MS2 gives the sodium lithium phosphide NaLi2P [#225] a conduction-band effective mass of 0.32 m₀.
DFT-PBEsol predicts that ordered Cd0.125Zn0.875S0.5Se0.5 [#156] has a conduction-band effective mass of 0.12 m₀.
TPSS predicts that the radium strontium oxide Ra4SrO5 [#87] (remark: doubtful) has a conduction-band effective mass of 0.51 m₀.
DFT-PBEsol gives ordered In0.6Al0.4P0.4As0.6 [#160] a conduction-band effective mass of 0.05 m₀.
DFT-PBEsol predicts that SrCaSn2TeS3 [Pm] has a conduction-band effective mass of 0.31 m₀.
optB88-vdW predicts that the calcium zinc oxide CaZnO2 [#63] has a conduction-band effective mass of 0.35 m₀.
DFT-r2SCAN gives In2AuAlSb2P2 [#1] a conduction-band effective mass of 0.12 m₀.
DFT-HSE06 predicts that ordered AlAs0.25Sb0.75 [#25] has a conduction-band effective mass of 0.22 m₀.
DFT (LDA) predicts that CdZn2S3 [I-4m2] has a conduction-band effective mass of 0.14 m₀.
DFT-r2SCAN gives Li3MoS3F3 [R3] a conduction-band effective mass of 1.01 m₀.
DFT-HSE06 predicts that the potassium sodium telluride KNaTe [#189] has a conduction-band effective mass of 0.22 m₀.
vdW-DF2 predicts that BaRaCaSeO6 [#216] has a conduction-band effective mass of 0.46 m₀.